Computed values

PBEsol on r2SCAN+rVV10 geometries predicts that a vacuum-separated ZrO2 (110) slab containing 8 cation planes and constructed from the non-centrosymmetric orthorhombic structure (space group Pca2_1) (polar along c, each face carrying 4 H2O per 37 Å² surface cell) (remark: not checked against measurements) has an energy relative to the bulk monoclinic (P21/c) phase and free H2O at 0 K of -154.1 meV per cation and an energy of the crystal that it was cut from relative to the bulk monoclinic (P21/c) phase of 52.3 meV per cation.

LDA on r2SCAN+rVV10 geometries predicts that a free-standing (011) film of 8 cation layers cut from monoclinic (P21/c) Hf0.5Zr0.5O2 (Hf and Zr in alternate planes, with 5 H2O taken up on each face per 38 Å² cell) (remark: not checked against measurements) has an energy relative to the bulk monoclinic (P21/c) phase and free H2O at 0 K of -429.2 meV per cation.

HSE06 on r2SCAN+rVV10 geometries gives a free-standing (010) film of 6 cation layers cut from polar orthorhombic (Pca21) HfO2 (polar axis c, with 2 H2O taken up on each face per 26 Å² cell) (remark: not checked against measurements) an energy relative to the bulk monoclinic (P21/c) phase and free H2O at 0 K of 52.9 meV per cation and an energy of the crystal that it was cut from relative to the bulk monoclinic (P21/c) phase of 72.4 meV per cation.